formula	space group	case	method	remark	result
InP	F-43m, no. 216	ordered alloy with antimony at a site fraction x = 1/8 on the phosphorus sublattice, In8P7Sb (F-43m), uncharged cell, stretched in the [111] direction with all other strains free to relax	DFT-r2SCAN	-	interatomic distance of the most elongated In-P neighbor pair at 0% strain in tension 2.592 Å; interatomic distance of the most elongated In-P neighbor pair at 1% strain in tension 2.606 Å; interatomic distance of the most elongated In-P neighbor pair at 2.5% strain in tension 2.629 Å; interatomic distance of the most elongated In-P neighbor pair at 5% strain in tension 2.673 Å; interatomic distance of the most elongated In-P neighbor pair at 7.5% strain in tension 2.726 Å; interatomic distance of the most elongated In-P neighbor pair at 10% strain in tension 2.796 Å
AlN	-	(Y_Al + Ga_Al) complex, charge +1, spin 1/2, about C1 symmetry, nucleus: Ga with 4 N at 1.90 to 1.97 Å, part of the defect, 1.97 Å from the atom with the most spin	DFT-HSE06	the isotropic part lacks core polarization	smallest-magnitude principal value of the ⁶⁹Ga hyperfine tensor -90.0 MHz; gallium-69 hyperfine parameter along the principal axis of second-strongest coupling -97.0 MHz; gallium-69 hyperfine parameter along the principal axis of strongest coupling -98.9 MHz